First-principles data

formula	system	theory	remark	⁶⁷Zn quadrupole coupling constant (C_Q) [MHz]
low-density a-InGaZnO4 (ρ = 5.53 g/cm³)	Zn atom (bonded to 4 O; to 5 O without the defect; 3.63 Å from the defect) at an O vacancy holding one H (charge +1; as H on metal; the missing O was bonded to 2 In and 1 Ga; nearest metals In at 2.0 Å, In at 2.2 Å, Ga at 2.9 Å, Ga at 3.1 Å and Zn at 3.2 Å)	HSE06 on r2SCAN geometries	such values missed their lab check; a learned potential made the glass	-21.7